[r2SCAN] Mg₄In₄Sn in I4/mmm: NN Mg–In separation = 3.17 Å, NN Mg–Sn separation = 3.19 Å
[r2SCAN+rVV10] SrYAuTe₂S in Cmcm: NN Au–S separation = 2.56 Å, NN Au–Te separation = 2.75 Å, NN Y–S separation = 2.86 Å, NN Sr–S separation = 3.05 Å
[r2SCAN] La₂Pt₈B in Amm2: NN Pt–B separation = 2.10 Å, shortest Pt–Pt distance = 2.67 Å, NN La–Pt separation = 3.01 Å
[r2SCAN] ThNH in F4̄3m: NN Th–H separation = 2.42 Å, NN Th–N separation = 2.42 Å
[r2SCAN+rVV10] La₂Ir₂Te in P6₃/mmc: shortest Ir–Ir distance = 2.52 Å, NN La–Ir separation = 3.14 Å, NN La–Te separation = 3.37 Å
[r2SCAN] Ta6MnAl6 in R-3m: shortest Ta–Ta distance = 2.49 Å, shortest Al–Al distance = 2.55 Å, NN Mn–Al separation = 2.55 Å, NN Ta–Al separation = 2.85 Å
[r2SCAN] Rb₂Na(CO₃)₂ in R3̄m: NN C–O separation = 1.28 Å, NN Na–O separation = 2.39 Å, NN Rb–O separation = 2.93 Å
[r2SCAN+U] TlCuPuBr₅ in C2/c: NN Cu–Br separation = 2.43 Å, NN Pu–Br separation = 2.88 Å, NN Tl–Br separation = 3.29 Å
[r2SCAN] TaCuSi₂ in P4/nmm: NN Cu–Si separation = 2.40 Å, shortest Si–Si distance = 2.52 Å, NN Ta–Si separation = 2.64 Å
[r2SCAN+rVV10] disodium tetrachloromercurate in Cmmm: NN Hg–Cl separation = 2.67 Å, NN Na–Cl separation = 2.77 Å
[r2SCAN+rVV10] CaLa₂Se₄ in I4̄2d: NN Ca–Se separation = 2.99 Å, NN La–Se separation = 3.01 Å
[r2SCAN] YScIr₂Ge₄ in Immm: NN Ir–Ge separation = 2.44 Å, NN Sc–Ge separation = 2.86 Å, NN Y–Ir separation = 3.14 Å
[r2SCAN] Y₂Cr₄Ga₃C₃ in C2/c: NN Cr–C separation = 1.99 Å, NN Y–C separation = 2.40 Å, shortest Ga–Ga distance = 2.67 Å
[r2SCAN] KPrP₄O₁₂ in C2/c: NN P–O separation = 1.48 Å, NN Pr–O separation = 2.46 Å, NN K–O separation = 2.76 Å
[r2SCAN] Zr₂Sn in Pnma: NN Zr–Sn separation = 3.00 Å
[r2SCAN] CaPdCu₄ in P6̄m2: shortest Cu–Cu distance = 2.48 Å, NN Pd–Cu separation = 2.55 Å, NN Ca–Pd separation = 2.93 Å